First-principles data

Task: estimate the r2SCAN+rVV10 result for GaSe(0001) (P6_3/mmc) with a trigonal AgScSe2(10-10) overlayer.
Answer: W_sep 0.241 J/m², shortest nearest-neighbour distance across the interface 3.73 Å and interface dipole potential step ΔV 0.0440 eV